Simulation summary

Within harmonic transition-state theory on r2SCAN+rVV10//rev-vdW-DF2, the reaction Ni(CH2CHCH2)(Cp)* → Ni(CH2CHCH2)* + (Cp)* on Ni/Si-terminated NiSi(111) precovered with 2.6 Si per nm² (1.16 nm² cell) (remark: the same calculation in rev-vdW-DF2 missed its lab check on clean surfaces' barriers; DFT didn't follow the whole path; may be too fast, as any rise to the separated fragments isn't counted) is found to have a log₁₀ of the forward rate constant kf (s⁻¹) at 200 °C of 1.6, a log₁₀ of the forward rate constant kf (s⁻¹) at 300 °C of 3.6 and a log₁₀ of the forward rate constant kf (s⁻¹) at 400 °C of 5.1.
Within PBEsol on HSE06 geometries, a Si dangling bond (backed by two N and one O) with added F (charge 0; 3.2 Å into the amorphous Si2N2O from the interface; nearest its centre are F at 0.8 Å, Si at 0.8 Å and O at 1.9 Å) in a stack of Si2N2O on Si(001) (remark: atoms' shifts narrowly missed their lab check; one small model of the interface) is found to have a change in initial-state N 1s binding energy caused by the defect at one atom 3.4 Å from its centre of 0.06 eV, a change in initial-state N 1s binding energy caused by the defect at one atom 3.5 Å from its centre of 0.04 eV, a change in initial-state Si 2p binding energy caused by the defect at one atom 3.7 Å from its centre of 0.07 eV, a change in initial-state N 1s binding energy caused by the defect at one atom 3.8 Å from its centre of -0.01 eV and a change in initial-state Si 2p binding energy caused by the defect at one atom 3.8 Å from its centre of -0.12 eV.